Calculated properties

| formula | symmetry | case | functional | formation energy with the Fermi level at midgap [eV] |
|---|---|---|---|---|
| monoclinic Tm₄O₄(BO₃)Cl | P2₁/c | Zr dopant on a Tm site, Wyckoff 4e, fractional coordinates (0.07, 0.62, 0.41), defect formation energy minimized over allowed chemical potentials | r2SCAN with HSE06 band edges | -0.29 |